Computed values

Q: What does ωB97M-V//ωB97X-D3(BJ) give for gaseous Cr(CO)4(PMe3) (name: tetracarbonyl(trimethylphosphine)chromium)?
A: The anion relaxation energy (E_relaxed − E_neutral geometry) is -0.23 eV.

Task: estimate the ωB97M-V//ωB97X-D3(BJ) result for gaseous NiH(dmamp) (name: (1-dimethylamino-2-methyl-2-propoxo)hydridonickel).
Answer: anion relaxation energy (E_relaxed − E_neutral geometry) -0.31 eV